At the DD-PBE0 on HSE06 geometries level, the F_i–F_O center in baddeleyite (ZrO2) (charge +1, spin 1/2, on the O site with 3 Zr at a mean 2.09 Å, about C1 symmetry, nucleus: Zr with 7 O at 2.06 to 2.27 Å, 2.16 Å from the atom with the most spin) (remark: the isotropic part is numerically unsure by about 3 MHz; the isotropic part lacks core polarization) shows a ⁹¹Zr isotropic hyperfine coupling constant of 9.26 MHz.